Calculated properties

r2SCAN ΔSCF predicts that an In atom (with a share of the trapped electrons; neighbours O at 2.10, 2.29, 2.37 and 2.45 Å; H at 2.22 Å; nearest metal Ga at 2.71 Å; 1.76 Å from the defect) at an O vacancy with one H 2.8 Å away (charge -1; as H on metal; the missing O was bonded to 2 In and 2 Ga; the metals nearest to the vacant site are In at 1.8 Å, Ga at 1.9 Å, In at 2.2 Å, Ga at 2.5 Å and Ga at 3.6 Å) in non-crystalline In-Ga oxide of metal composition In:Ga = 2:1 (remark: not checked against measurements; a learned potential made the glass; metals trap two of the electrons, and in HSE06 such forms are almost never as stable as charge +1; includes a lasting rearrangement of the glass; without the cell's charged background, about 0.2 eV higher per unit of positive charge) has a core-level In 3d binding-energy shift (relative to its element's mean in the defect-free film) of -0.15 eV.